According to r²SCAN+rVV10, Cu(NH3)Cl (space group I213) has an elastic modulus c11 of 31.5 GPa, an elastic modulus c12 of 21.0 GPa and an elastic modulus c44 of 13.1 GPa.
At the DFT (r2SCAN) level, Co4PdSe8 (space group F-43m) (remark: metallic, and in good metals electrons carry most of the heat) shows a bulk modulus divided by modulus of rigidity of 3.26, a longitudinal speed of sound of 4.02 km/s, a transverse wave speed cT of 1.88 km/s, an average sound velocity of 2.11 km/s, a Debye characteristic temperature of 235 K and a κL,min of 0.61 W/m·K.
At the DFT (r2SCAN) level, BaSrMg2F8 (space group I-4) shows a basal-plane hole effective mass of 9.4 mₑ and a hole effective mass along [001] of 16 mₑ.
According to DFT (r2SCAN), HfIrGa (space group P-62m) has a modulus of rigidity (G) of 81.9 GPa, an elastic modulus (E) of 215 GPa, a Poisson's ratio σ of 0.31, a calculated density of 14.6 g/cc, a bulk modulus B of 181 GPa and an elastic anisotropy index Aᵁ of 0.56.
According to DFT (r2SCAN), Ni6Pt5 (space group P1) has an elastic modulus c44 of 102 GPa, an elastic modulus c55 of 89.4 GPa, an elastic modulus c66 of 84.3 GPa, an elastic modulus c14 of -17.9 GPa, an elastic modulus c15 of -21.7 GPa and an elastic modulus c16 of -17.7 GPa.
At the DFT (r2SCAN) level, FeGeSi30 (space group P1) shows a ⟨q_Bader⟩(Fe) of -0.35 e, a ⟨q_Bader⟩(Ge) of -0.40 e and a ⟨q_Bader⟩(Si) of 0.02 e.
At the hybrid DFT (HSE06) level, Tl10Hg3Cl16 (space group I4/m) shows a theoretical energy band gap of 3.31 eV.
At the r²SCAN+U level, CsFeVF6 (space group Imma) shows an energy above hull (E_hull) of 0.0 meV per atom and a calculated density of 4.05 g/cc.
According to hybrid DFT (HSE06), Tl2Ag2HfTe4 (space group C2/m) has a theoretical energy band gap of 0.61 eV.
At the DFT (r2SCAN) level, Ni3Zn (space group I4/mmm) shows a bare Drude plasma energy of 5.60 eV, a smallest eigenvalue of the unscreened plasma frequency tensor of 5.36 eV, an energy of the lowest plasmon mode of 10.97 eV, a −ε′/ε″ (633 nm) of 0.67, a fraction of incident sunlight absorbed by an opaque specimen of 31 % and a luminous transmittance of a 10 nm thick film of 23 %.
According to r²SCAN+rVV10, K6OBr2Cl2 (space group C2/m) has a ⟨V_Bader⟩(K) of 21.9 Å^3, a ⟨V_Bader⟩(O) of 23.6 Å^3, a ⟨V_Bader⟩(Br) of 47.2 Å^3 and a ⟨V_Bader⟩(Cl) of 38.1 Å^3.
According to DFT (r2SCAN), scandium vanadate (space group P2/c) has an electron DOS effective mass of 6.6 mₑ, an effective DOS Nc (T = 300 K) of 4.3e+20 cm⁻³, an energy separation to the next conduction band of 0.21 eV, a mh* of 1.7 mₑ, a valence band DOS mass of 2.6 mₑ and an effective DOS Nv (T = 300 K) of 1e+20 cm⁻³.
According to DFT (r2SCAN), Ba2AgIn3Al4 (space group P-4m2) has a density of electronic states at εF of 0.33 per eV per atom.
At the DFT (r2SCAN) level, YAu4Ge2 (space group Cmmm) shows a number of 4d electrons per yttrium atom in filled states of 2.0, an occupied Y 4d band center relative to the Fermi level of -2.91 eV, a number of 5d electrons per gold atom in filled states of 9.7, an occupied Au 5d band center relative to the Fermi level of -5.00 eV, a number of 4s electrons per germanium atom in filled states of 1.4 and an occupied Ge 4s band center relative to the Fermi level of -9.72 eV.
At the DFT (r2SCAN) level, ScNi2Ga3 (space group P6/mmm) shows a bare Drude plasma energy of 4.84 eV, a smallest eigenvalue of the unscreened plasma frequency tensor of 4.70 eV, an energy of the lowest plasmon mode of 15.41 eV, a fraction of incident sunlight absorbed by an opaque specimen of 45 %, a luminous transmittance of a 10 nm thick film of 27 % and a hyperbolic window width of 0.00 eV.
According to DFT (r2SCAN), YAu6Si2 (space group P4/mmm) has a ⟨V_Bader⟩(Y) of 15.3 Å^3, a ⟨V_Bader⟩(Au) of 19.9 Å^3 and a ⟨V_Bader⟩(Si) of 14.0 Å^3.
According to DFT (r2SCAN), RbNp2F7 (space group Cmmm) has an effective mass of electrons of 0.65 mₑ.
At the r²SCAN+rVV10 level, Ag5Te2Se (space group C2/c) shows a Fermi-level density of states g(EF) in the presence of SOC of 0.51 per eV per atom.
At the DFT (r2SCAN) level, Pr2MoC2 (space group P42/mnm) shows a number of 5d electrons per praseodymium atom in filled states of 2.2, an occupied Pr 5d band center relative to the Fermi level of -2.35 eV, a number of 4d electrons per molybdenum atom in filled states of 4.9, an occupied Mo 4d band center relative to the Fermi level of -3.04 eV, a number of 2p electrons per carbon atom in filled states of 3.1 and an occupied C 2p band center relative to the Fermi level of -3.19 eV.
According to DFT (r2SCAN), YNpGe2O8 (space group I-4m2) has an energy above hull (E_hull) of 52 meV per atom, a cohesive energy per atom of 5.92 eV atom⁻¹, a calculated density of 6.40 g/cc and a SOC-corrected formation energy of -2.689 eV atom⁻¹.
According to DFT (r2SCAN), CoPd2Al3 (space group P4/mmm) has an average volume per atom of 13.3 A^3/atom.
According to DFT (r2SCAN), Sr2Pd3AlSi4 (space group P-4m2) has a real part of the dielectric constant at a wavelength of 633 nm of -6.1 and an imaginary permittivity ε″ at 633 nm of 10.
According to hybrid DFT (HSE06), DyHoCBr2 (space group P3m1) (remark: 4f levels left out) has a theoretical energy band gap of 1.47 eV.
At the hybrid DFT (HSE06) level, SrIn2NpF8 (space group Pmmm) shows a theoretical Eg^dir of 2.03 eV.